Q: What does GW (G0W0@HSE06) give for the tin cadmium sulfide Sn3CdS4 (P-43m)?
A: The calculated smallest direct gap is 1.408 eV and the median energy of the optical transitions is 4.848 eV.